First-principles data

Crystal; Space group; Case; Theory; Result
HfxSn1−xO2 (x = 0.75); No. 14; configurationally random alloy; hybrid DFT (HSE06); computed SOC-corrected band gap 5.01 eV
Cu4Y4K2Se9; No. 12; (001) face, Cu termination above Se; DFT (r2SCAN); γ_surf 0.5 J m-2